DFT results

Formula & Space group & System & Method & Remark & Result \\
\hline
Lu2RhCoC2 & Pmmm & - & DFT (PBE) & - & N(E) within ~0.2 eV of E_F 0.543 states/eV per atom \\
LiIrIn2 & Fm-3m & - & DFT (LDA) & - & N(E) within ~0.2 eV of E_F 0.354 states/eV per atom; average Fermi velocity 9.129 10⁵ m/s \\
MnZnPI & P3m1 & - & DFT (PBE) & not the ground state & N(E) within ~0.2 eV of E_F 0.241 states/eV per atom; average Fermi velocity 2.619 10⁵ m/s; spin polarisation in the vicinity of the Fermi level -31.00 %; largest on-site spin moment 4.208 μ_B \\
delta-TaN & - & - & DFT (r2SCAN) & - & N(E) within ~0.2 eV of E_F 0.390 states/eV per atom; average Fermi velocity 10.28 10⁵ m/s \\
GaAlNAs & P3m1 & - & rSCAN & - & N(E) within ~0.2 eV of E_F 0.093 states/eV per atom \\
BaCaSb4 & Pm & -2% biaxial strain in the (100) plane & PW91 & - & N(E) within ~0.2 eV of E_F 0.250 states/eV per atom \\
WP2 & Cmc2_1 & under uniaxial strain of -2.4% in the [100] direction & DFT (PBE) & - & N(E) within ~0.2 eV of E_F 0.164 states/eV per atom \\
W3Mo2N5 & Amm2 & +1.6% biaxial strain in the (100) plane & optB86b-vdW & - & N(E) within ~0.2 eV of E_F 0.535 states/eV per atom \\